Computed values

4H-SiC (P63mc), Al on Si's site next to interstitial F, 4H polytype, charge -1, spin 1/2, on the hexagonal site of Si, about C1 symmetry, nucleus: Si with 4 C at 1.83 to 1.89 Å, 1.83 Å from the atom with the most spin, mean of 2 alike by PBEsol on HSE06 geometries (remark: this charge is never the stable one; the isotropic part lacks core polarization) => isotropic part of the ²⁹Si hyperfine tensor 19.5 MHz, ²⁹Si dipolar hyperfine coupling T (A∥ = a_iso + 2T) -1.01 MHz
diamond cubic elemental silicon, interstitial Ti atom (Ti_i), charge 0, spin 1, about C3v symmetry, nucleus: Si with 4 Si at 2.33 to 2.44 Å and 1 Ti at 2.43 Å, 2.43 Å from the atom with the most spin by PBEsol on HSE06 geometries (remark: the ground state is unsure; the isotropic part lacks core polarization) => isotropic part of the ²⁹Si hyperfine tensor 11.0 MHz, ²⁹Si dipolar hyperfine coupling T (A∥ = a_iso + 2T) -0.27 MHz